Calculated properties

compound, symmetry, functional, heat of formation [eV/atom]
Cu2MnS3, Fdd2, DFT-r2SCAN, -0.56